{"formula": "LiMgInO3", "sg": "Imm2", "xc": "r²SCAN+rVV10", "mean electron mass [electron masses]": 0.33}
{"formula": "YBiOS2", "sg": "Ima2", "xc": "mBEEF", "mean electron mass [electron masses]": 0.27}